Calculated properties

compound; space group; functional; crystallographic density Dx [g/cm^3]; energy relative to the most stable decomposition products [meV atom⁻¹]
LaNiB3O7; Cmme; r2SCAN+U+rVV10; 5.22; -28